r²SCAN shifted to the HSE06 gap run on Ba6Lu2W3O18 [R-3m] finished: refractive index at long wavelengths = 2.09, electronic permittivity = 4.39, refractive index at 589 nm = 2.15, birefringence at long wavelengths = 0.045, birefringence at 589 nm = 0.048, Abbe number = 28
r²SCAN+U shifted to the HSE06 gap run on Sr2YUO6 [P2_1/c] finished: refractive index at long wavelengths = 1.93, electronic permittivity = 3.74, refractive index at 589 nm = 1.97, birefringence at long wavelengths = 0.016, birefringence at 589 nm = 0.017, Abbe number = 39
r²SCAN+rVV10 shifted to the HSE06 gap run on Se2S [C2] finished: refractive index at long wavelengths = 2.84, electronic permittivity = 8.07, refractive index at 589 nm = 3.29, birefringence at long wavelengths = 0.675, birefringence at 589 nm = 0.827, onset of direct absorption at 1 per μm = 2.26 eV
r²SCAN+rVV10 shifted to the HSE06 gap run on C5H11F3N2 [P-1] finished: refractive index at long wavelengths = 1.56, electronic permittivity = 2.45, refractive index at 589 nm = 1.58, birefringence at long wavelengths = 0.171, birefringence at 589 nm = 0.185, Abbe number = 46
r²SCAN+U shifted to the HSE06 gap run on Cs2RbTiF6 [P-1] finished: refractive index at long wavelengths = 1.50, electronic permittivity = 2.25, refractive index at 589 nm = 1.51, birefringence at long wavelengths = 0.009, birefringence at 589 nm = 0.010, Abbe number = 79
r²SCAN+rVV10 shifted to the HSE06 gap run on Na3Pm2BiTe6 [C2/m] finished: refractive index at long wavelengths = 2.88, electronic permittivity = 8.27, refractive index at 589 nm = 3.34, birefringence at long wavelengths = 0.195, birefringence at 589 nm = 0.352, onset of direct absorption at 1 per μm = 2.72 eV
r²SCAN+rVV10 shifted to the HSE06 gap run on Sr4SiAs4 [P-43n] finished: refractive index at long wavelengths = 2.85, electronic permittivity = 8.10, refractive index at 589 nm = 3.57, onset of direct absorption at 1 per μm = 1.88 eV, calculated onset above band gap = 0.15 eV, onset of direct absorption at 10 per μm = 2.26 eV
r²SCAN shifted to the HSE06 gap run on CsLiGd2O4 [Cmcm] finished: refractive index at long wavelengths = 1.93, electronic permittivity = 3.72, refractive index at 589 nm = 1.96, birefringence at long wavelengths = 0.033, birefringence at 589 nm = 0.036, Abbe number = 38
r²SCAN shifted to the HSE06 gap run on monoclinic rubidium dihydrogen phosphate [P2_1/m] finished: refractive index at long wavelengths = 1.51, electronic permittivity = 2.29, refractive index at 589 nm = 1.52, birefringence at long wavelengths = 0.040, birefringence at 589 nm = 0.041, Abbe number = 88 [experiment: RbH2PO4 (I-42d): refractive index 1.5284 (at 347.2 nm, in the basal plane, 298 K)]
r²SCAN shifted to the HSE06 gap run on Ba2Y2Zn8O13 [Cm] finished: refractive index at long wavelengths = 1.90, electronic permittivity = 3.62, refractive index at 589 nm = 1.95, birefringence at long wavelengths = 0.018, birefringence at 589 nm = 0.023, Abbe number = 24
r²SCAN+rVV10 shifted to the HSE06 gap run on Na6CaI8 [Fm-3m] finished: refractive index at long wavelengths = 1.86, electronic permittivity = 3.47, refractive index at 589 nm = 1.91, Abbe number = 25, onset of direct absorption at 1 per μm = 4.89 eV, calculated onset above band gap = 0.02 eV
r²SCAN+rVV10 shifted to the HSE06 gap run on Cs3GaP2 [P2_1/c] finished: refractive index at long wavelengths = 2.39, electronic permittivity = 5.71, refractive index at 589 nm = 2.80, birefringence at long wavelengths = 0.375, birefringence at 589 nm = 0.669, onset of direct absorption at 1 per μm = 1.94 eV
r²SCAN shifted to the HSE06 gap run on Ag2BeSiSe4 [I-4] finished: refractive index at long wavelengths = 2.57, electronic permittivity = 6.59, refractive index at 589 nm = 2.76, birefringence at long wavelengths = 0.075, birefringence at 589 nm = 0.071, onset of direct absorption at 1 per μm = 2.65 eV
r²SCAN shifted to the HSE06 gap run on K3NaCu2P2 [Pm] finished: refractive index at long wavelengths = 2.50, electronic permittivity = 6.27, refractive index at 589 nm = 3.22, birefringence at long wavelengths = 0.499, birefringence at 589 nm = 1.471, onset of direct absorption at 1 per μm = 2.00 eV
r²SCAN shifted to the HSE06 gap run on La3CmO7 [Cmcm] finished: refractive index at long wavelengths = 2.25, electronic permittivity = 5.08, refractive index at 589 nm = 2.37, birefringence at long wavelengths = 0.202, birefringence at 589 nm = 0.309, onset of direct absorption at 1 per μm = 1.39 eV
r²SCAN+rVV10 shifted to the HSE06 gap run on AlSb (aluminum antimonide) [P4_2/mnm] finished: refractive index at long wavelengths = 3.08, electronic permittivity = 9.47, refractive index at 589 nm = 3.60, birefringence at long wavelengths = 0.090, birefringence at 589 nm = 0.242, onset of direct absorption at 1 per μm = 2.18 eV [experiment: AlSb (F-43m): refractive index 3.14 (high-frequency optical limit); AlSb (zincblende, F-43m): electronic permittivity 9.88 (300 K)]
r²SCAN+rVV10 shifted to the HSE06 gap run on C17H9ClO3 [P-1] finished: refractive index at long wavelengths = 1.85, electronic permittivity = 3.43, refractive index at 589 nm = 1.93, birefringence at long wavelengths = 0.274, birefringence at 589 nm = 0.321, Abbe number = 13
r²SCAN shifted to the HSE06 gap run on AuInZrS3 [Cmcm] finished: refractive index at long wavelengths = 4.13, electronic permittivity = 17.1, refractive index at 589 nm = 3.31, birefringence at long wavelengths = 0.764, birefringence at 589 nm = 0.396, onset of direct absorption at 1 per μm = 0.87 eV
r²SCAN+rVV10 shifted to the HSE06 gap run on CdC12N2H10Br2 [P-1] finished: refractive index at long wavelengths = 1.95, electronic permittivity = 3.81, refractive index at 589 nm = 2.07, birefringence at long wavelengths = 0.552, birefringence at 589 nm = 0.741, Abbe number = 8.9
r²SCAN+U shifted to the HSE06 gap run on NiAl2TeO6 [C2/c] finished: refractive index at long wavelengths = 1.97, electronic permittivity = 3.89, refractive index at 589 nm = 2.02, birefringence at long wavelengths = 0.086, birefringence at 589 nm = 0.095, Abbe number = 29
r²SCAN+rVV10 shifted to the HSE06 gap run on C15H8BrNS2 [P-1] finished: refractive index at long wavelengths = 2.02, electronic permittivity = 4.08, refractive index at 589 nm = 2.16, birefringence at long wavelengths = 0.752, birefringence at 589 nm = 0.984, onset of direct absorption at 1 per μm = 2.84 eV
r²SCAN shifted to the HSE06 gap run on BaCa2Si3O9 [P-1] finished: refractive index at long wavelengths = 1.68, electronic permittivity = 2.81, refractive index at 589 nm = 1.69, birefringence at long wavelengths = 0.010, birefringence at 589 nm = 0.011, Abbe number = 67 [experiment: refractive index 1.668 (single crystal, at 589 nm, along c)]
r²SCAN+U shifted to the HSE06 gap run on KCoTeO6 [P312] finished: refractive index at long wavelengths = 2.23, electronic permittivity = 4.97, refractive index at 589 nm = 2.64, birefringence at long wavelengths = 0.294, birefringence at 589 nm = 0.589, onset of direct absorption at 1 per μm = 2.18 eV
r²SCAN+rVV10 shifted to the HSE06 gap run on BaPb2O2S [P2_1/m] finished: refractive index at long wavelengths = 2.39, electronic permittivity = 5.73, refractive index at 589 nm = 2.56, birefringence at long wavelengths = 0.135, birefringence at 589 nm = 0.173, Abbe number = 10